{"formula": "NbMoGa6", "sg": "P4/mmm", "xc": "r²SCAN+rVV10", "total magnetic moment per atom [Bohr magnetons per atom]": 0.10}